{"compound": "rock-salt scandium monoselenide", "space_group": "#225", "system": "point defect Te_Se, 1 in 16", "method": "BEEF-vdW", "near-Fermi-level density of states (DOS, window half-width ≈ 0.4 eV) [states/eV per atom]": 0.705}
{"compound": "Sc4InSnC2", "space_group": "P-6m2", "system": "Ta substituting for Sc (site 1 of 2), 1 in 16", "method": "PBEsol", "near-Fermi-level density of states (DOS, window half-width ≈ 0.4 eV) [states/eV per atom]": 0.488}
{"compound": "Cd3Hg4Te8Zn", "space_group": "#6", "system": "neutral point defect V_Cd (site 2 of 3), 32-atom cell, from the pure elements", "method": "r2SCAN+SOC", "remark": "doubtful: it includes the strain energy of another functional's geometry", "formation energy [eV]": 2.25}
{"compound": "As5B6Sb", "space_group": "#6", "system": "neutral point defect V_As (site 1 of 5), 48-atom cell", "method": "r2SCAN+D3(BJ)-ATM", "calculated widest band gap in the vicinity of the Fermi level [eV]": 0.207, "calculated energy gap between occupied and unoccupied states [eV]": 0.000}
{"compound": "La2PSr", "space_group": "#8", "system": "neutral point defect V_Sr, 36-atom cell, from the pure elements", "method": "PBEsol", "formation energy [eV]": 1.06}
{"compound": "CoGePt", "system": "(010) surface slab, about 9 Å thick (on the ordered crystal's own axes)", "method": "HISS", "near-Fermi-level density of states (DOS, window half-width ≈ 0.2 eV) [states/eV per atom]": 0.412}
{"compound": "(010) AlAuS2 surface", "space_group": "#13", "system": "3.5 Å film", "method": "HSE03", "remark": "doubtful: it includes the strain energy of another functional's geometry", "E_surf [J m⁻²]": 0.05}
{"compound": "Sc3MnRu2", "space_group": "P4/mmm", "method": "r2SCAN", "near-Fermi-level density of states (DOS, window half-width ≈ 0.4 eV) [states/eV per atom]": 0.533, "spin polarisation near the Fermi level [%]": -25.97, "max. atomic spin moment ms [μB]": 3.619}
{"compound": "HgMgS4Zn2", "space_group": "#160", "method": "rMS-RPBEl", "calculated E_gap [eV]": 1.30}
{"compound": "CaCo2Sb2", "space_group": "I4/mmm", "system": "(101) surface, 11.8 Å film", "method": "optPBE-vdW", "near-Fermi-level density of states (DOS, window half-width ≈ 0.2 eV) [states/eV per atom]": 1.083, "spin polarisation near the Fermi level [%]": -39.46, "max. atomic spin moment ms [μB]": 1.318}
{"compound": "CS2V2", "space_group": "#164", "system": "two-dimensional (2D) nanosheet, 1 layer", "method": "rVV10", "electron work function [eV]": 5.68}
{"compound": "Y4Zr3O12", "space_group": "P-1", "system": "V substituting for Zr (site 2 of 2), 1 in 6", "method": "HSE06", "energy of substitution [eV]": 3.59}